La4Ag2As4SO (Cm, #8); DFT-HSE06; V/N: 24.3 Å3/atom
LaNpAu4Ge4 (Cmmm, #65); PBEsol+D3(BJ)-ATM; heat of formation: -0.20 eV atom⁻¹
InSbSeTe2 (R-3m, #166), 2D sheet, 1L; HSE06+D3 (remark: doubtful); CBM depth below vacuum: 4.71 eV
Mo12PtAg2Al (P2/m, #10); DFT-PBEsol; density of electronic states g(E) within roughly 0.4 eV on either side of the Fermi level: 0.760 states/eV per atom
MnRhPtAl (F-43m), (110) surface, 6.4 Å film; DFT-PBEsol; density of electronic states g(E) within roughly 0.2 eV on either side of the Fermi level: 0.649 states/eV per atom; spin polarization near the Fermi level: -4.03 %; largest atomic spin magnetic moment: 3.823 μ_B
CaCu3Ir4O12 (Im-3, #204), substitutional silver impurity at the copper site (Ag_Cu), 1 of 6 replaced; DFT-PBEsol; energy of substitution: 1.29 eV
Ta2Cr3Mn (Cmmm); DFT-PBEsol; heat of formation: 0.05 eV atom⁻¹
Ti5NbAl2C4 (P3m1), neutral Nb vacancy, 48-atom cell; MS0; density of electronic states g(E) within roughly 0.4 eV on either side of the Fermi level: 0.322 states/eV per atom
Ga2TeSe (P3m1, #156), 2D sheet, 1L; PBE0@PBE (remark: doubtful); valence band maximum below the vacuum level: 5.85 eV
LaNi2Ga (P63/mmc), (10-10) surface, 10.8 Å film; DFT-HSE06; work function Φ: 3.40 eV
NbMn2 Laves phase, neutral manganese vacancy defect (Vac_Mn) (site 1 of 2), periodic cell with 36 atoms; DFT-HSE06; density of electronic states g(E) within roughly 0.4 eV on either side of the Fermi level: 0.819 states/eV per atom
PdTl2F6 (P-3m1, #164); DFT-HSE06; a-axis length: 6.005 Å